A neutral W-site vacancy (VW) in tungsten molybdenum carbide WMoC in P2₁2₁2 (24-atom cell) was studied in PBE, where its electronic DOS in a window of about ±0.4 eV centered on the Fermi energy equals 0.506 states/eV per atom. Within HSE06, a neutral I-site vacancy (VI) in GeBrI in P3m1 (27-atom cell) is found to have a calculated maximum bandgap in the neighbourhood of the Fermi energy of 1.358 eV, a calculated ε(lowest unoccupied) − ε(highest occupied) of 0.374 eV, a total magnetization of the cell of 1 Bohr magnetons and a maximum local spin moment of 0.103 Bohr magnetons. Within PBEsol, Bi on the Pb site (BiPb) in PbSnSeTe in R3m (25% Bi) is found to have a unit cell dimension a of 4.398 Å, a lattice parameter c of 21.25 Å, an average nearest-neighbor distance at the 6-coordinate dopant site of 3.107 Å and a ΔV_atom/V_atom of -0.110 %. The (100) facet of GeSiO₄ in Cmmm (9.2 Å film) was studied in rigid-ion Morse (force field), where its surface energy γ equals 2.1 J m⁻².